As4SeO [Pc, monoclinic], pressurized to 2 GPa | PBEsol+D3(BJ) | density of electronic states g(E) within roughly 0.4 eV on either side of the Fermi level: 0.323 states/eV per atom
YFe2 [P63/mmc, hexagonal] | revPBE | density of electronic states g(E) within roughly 0.4 eV on either side of the Fermi level: 1.021 states/eV per atom | spin polarization ratio near the Fermi energy: -20.70 % | maximum atom-resolved spin moment: 1.799 μB; vs experimental value: YFe2 (cubic, Fd-3m): ordered moment 1.77 μB (for Fe, from net magnetization and neutron Y moment)
Fe3PtNi8 [Pmmm], -3% biaxial strain in the (100) plane | GGA-PBEsol | density of electronic states g(E) within roughly 0.4 eV on either side of the Fermi level: 0.904 states/eV per atom | spin polarization ratio near the Fermi energy: -54.53 % | maximum atom-resolved spin moment: 2.861 μB | average in-plane stress (σxx + σyy)/2 (tensile > 0): -10.70 GPa
VNbSe4 [P21/c] | r²SCAN+D3(BJ)-ATM | density of electronic states g(E) within roughly 0.4 eV on either side of the Fermi level: 0.431 states/eV per atom | spin polarization ratio near the Fermi energy: 77.34 % | maximum atom-resolved spin moment: 1.826 μB
Cr2OSe [P-4m2, tetragonal], AFM, alternating (100) planes | GGA-PBE | density of electronic states g(E) within roughly 0.4 eV on either side of the Fermi level: 0.373 states/eV per atom | maximum atom-resolved spin moment: 3.211 μB
Sb [R-3m, rhombohedral], initial symmetry P21/m | rev-vdW-DF2 (remark: doubtful) | density of electronic states g(E) within roughly 0.4 eV on either side of the Fermi level: 0.471 states/eV per atom
PbSi5Ge6 [P3m1, trigonal] | GGA-PBE | density of electronic states g(E) within roughly 0.4 eV on either side of the Fermi level: 0.140 states/eV per atom
AgAuSe [Fddd] | GGA-PBEsol | density of electronic states g(E) within roughly 0.4 eV on either side of the Fermi level: 0.060 states/eV per atom
CoPtNi6Si4 [Pm, monoclinic], uniaxial strain ∥ [010]: -0.8% | GGA-PBE | density of electronic states g(E) within roughly 0.4 eV on either side of the Fermi level: 0.429 states/eV per atom | E_strained − E_unstrained: 0.380 meV atom⁻¹ | σ_uniaxial (tensile > 0): -1.389 GPa
Ni3O4 spinel, +2.4% shear deformation between [001] and [110] | GGA-PBE | density of electronic states g(E) within roughly 0.4 eV on either side of the Fermi level: 0.619 states/eV per atom
InLiO [P4/mmm, tetragonal] | GGA-PBEsol (remark: doubtful: the average over energy may be far from the value at the Fermi level itself, and can even change the other way) | density of electronic states g(E) within roughly 0.4 eV on either side of the Fermi level: 0.186 states/eV per atom
Hf5NbN6 [C2/m, monoclinic], -0.75% equibiaxial strain in (001) | LDA | density of electronic states g(E) within roughly 0.4 eV on either side of the Fermi level: 0.296 states/eV per atom
ordered W0.25Mo0.75Se0.75Te1.25 [Pm, monoclinic] | LDA | density of electronic states g(E) within roughly 0.4 eV on either side of the Fermi level: 0.323 states/eV per atom
InB5P6 [Cm, monoclinic] | r²SCAN | density of electronic states g(E) within roughly 0.4 eV on either side of the Fermi level: 0.064 states/eV per atom
WMo3N2 [Cm], -4.5% biaxial strain in the (001) plane | r²SCAN | density of electronic states g(E) within roughly 0.4 eV on either side of the Fermi level: 0.486 states/eV per atom | E_strained − E_unstrained: 61.89 meV atom⁻¹ | average in-plane stress (σxx + σyy)/2 (tensile > 0): -20.71 GPa
ordered TiMoSe0.5Te3.5 [P3m1, trigonal], -1.6% equibiaxial strain in (0001) | optB86b-vdW | density of electronic states g(E) within roughly 0.4 eV on either side of the Fermi level: 0.542 states/eV per atom